First-principles data

| Crystal | Symmetry | Case | Functional | Remark | Result |
|---|---|---|---|---|---|
| Hf6ScGaN | F-43m, #216 | - | LAK | - | density of states within about 0.2 eV of the Fermi level 1.073 states/eV per atom |
| A15 V3Sn | - | (111) in-plane biaxial strain of -1.5%, no out-of-plane cell relaxation | HSE06 | - | density of states within about 0.2 eV of the Fermi level 0.811 states/eV per atom; energy relative to the unstrained cell 7.826 meV/atom; mean in-plane stress, positive in tension -5.916 GPa |
| L12 Au3Cu | - | (111) in-plane biaxial strain of -2% | optB88-vdW | doubtful | density of states within about 0.2 eV of the Fermi level 0.292 states/eV per atom; mean Fermi velocity 8.964 10⁵ m/s |
| MgRuCo2C | P4/mmm, #123 | (001) in-plane biaxial strain of +3% | PBEsol+SOC | - | density of states within about 0.2 eV of the Fermi level 0.973 states/eV per atom; largest spin moment on one atom 0.944 μB; largest orbital moment on one atom, in size 0.035 μB |
| Y3Ru2Zn4 | C2/m, #12 | - | optB88-vdW | - | density of states within about 0.2 eV of the Fermi level 0.592 states/eV per atom |
| Co2S | Cmcm, #63 | - | LDA | - | density of states within about 0.2 eV of the Fermi level 0.968 states/eV per atom |
| MoSi2-type Ti2Pd | I4/mmm, #139 | shear strain of +2.25% between the [100] and [001] directions | r2SCAN | - | density of states within about 0.2 eV of the Fermi level 0.590 states/eV per atom; mean Fermi velocity 4.497 10⁵ m/s; energy relative to the unstrained cell 2.309 meV/atom; shear stress 2.003 GPa |
| NbMoCr2N2 | P4mm, #99 | (001) in-plane biaxial strain of -1.5%, no out-of-plane cell relaxation | r2SCAN | - | density of states within about 0.2 eV of the Fermi level 0.363 states/eV per atom; energy relative to the unstrained cell 13.65 meV/atom; mean in-plane stress, positive in tension -13.87 GPa |
| PbGeS3 | P-31m, #162 | - | vdW-DF3-opt1 | doubtful | density of states within about 0.2 eV of the Fermi level 0.529 states/eV per atom |
| IrCo5Al2 | Amm2 | - | r2SCAN+rVV10 | - | density of states within about 0.2 eV of the Fermi level 0.882 states/eV per atom; spin polarisation near the Fermi level -66.31 %; largest spin moment on one atom 1.813 μB |
| Ti3Sn | Cmcm | +3.38% shear strain between [100] and [010] | HSE06 | - | density of states within about 0.2 eV of the Fermi level 0.589 states/eV per atom; energy relative to the unstrained cell 1.902 meV/atom; shear stress 0.858 GPa |
| rock salt zirconium(III) nitride | - | - | PBEsol | - | density of states within about 0.2 eV of the Fermi level 0.325 states/eV per atom; mean Fermi velocity 10.39 10⁵ m/s |
| ScPtAg2 | P4/mmm | - | PBEsol | - | density of states within about 0.2 eV of the Fermi level 0.656 states/eV per atom; mean Fermi velocity 4.445 10⁵ m/s; shear modulus (Hill average) 28.10 GPa; Young's modulus (Hill average) 78.83 GPa; elastic constant C11 174.8 GPa; elastic constant C12 139.4 GPa |
| ZrTiTe4 | P2/m, #10 | (100) in-plane biaxial strain of +2.4% | rev-vdW-DF2 | doubtful: the average over energy may be far from the value at the Fermi level itself, and can even change the other way | density of states within about 0.2 eV of the Fermi level 0.385 states/eV per atom |
| Fe3Co2Al3 | R3m, #160 | pressure: 3 GPa | PBEsol | - | density of states within about 0.2 eV of the Fermi level 0.677 states/eV per atom; spin polarisation near the Fermi level 34.23 %; largest spin moment on one atom 2.373 μB |
| Nb4Ir3Pt | P2/m, #10 | pressure: 7.5 GPa | PBEsol | - | density of states within about 0.2 eV of the Fermi level 0.780 states/eV per atom |
| MoPtGa | Cmmm, #65 | -1% axial strain in the [100] direction | PBEsol | - | density of states within about 0.2 eV of the Fermi level 0.575 states/eV per atom; energy relative to the unstrained cell 0.263 meV/atom; uniaxial stress, positive in tension -0.693 GPa |
| Cu2HgSiSeTe3 | Cm, #8 | (100) in-plane biaxial strain of +3% | PBEsol | - | density of states within about 0.2 eV of the Fermi level 0.037 states/eV per atom; energy relative to the unstrained cell 15.79 meV/atom; mean in-plane stress, positive in tension 3.163 GPa |
| Si2C3 | Imma, #74 | - | HSE06+D3(BJ) | doubtful: the k-mesh, or the interpolation on it, may be too coarse | density of states within about 0.2 eV of the Fermi level 0.173 states/eV per atom |
| Cr4Cu2CN | Pmm2, #25 | +1.5% axial strain along [001] at fixed cross-section | r2SCAN | doubtful | density of states within about 0.2 eV of the Fermi level 0.637 states/eV per atom; spin polarisation near the Fermi level 31.47 %; largest spin moment on one atom 2.744 μB |
| Ba4Ga | I4/m, #87 | - | r2SCAN+SOC | - | density of states within about 0.2 eV of the Fermi level 0.832 states/eV per atom |
| Hf2VS2Se4 | P-3m1, #164 | - | v2-sregTM | - | density of states within about 0.2 eV of the Fermi level 0.240 states/eV per atom; spin polarisation near the Fermi level 79.39 %; largest spin moment on one atom 1.275 μB |
| Bi3S4 | R-3m, #166 | - | r2SCAN+D3(BJ) | - | density of states within about 0.2 eV of the Fermi level 0.335 states/eV per atom |
| ZrW2NbC4 | C2/m, #12 | - | AM05 | - | density of states within about 0.2 eV of the Fermi level 0.269 states/eV per atom |